With r2SCAN meta-GGA, we obtain for Ti on Zr's site next to interstitial O in monoclinic ZrO2 (P21/c) (charge 0, atom: Zr with 8 O at 2.08 to 2.29 Å, 2.2 Å from the defect) a QTAIM atomic charge of Zr in the ground state of 2.66 e and a shift in the QTAIM atomic charge of Zr from its value in the defect-free crystal of 0.00 e.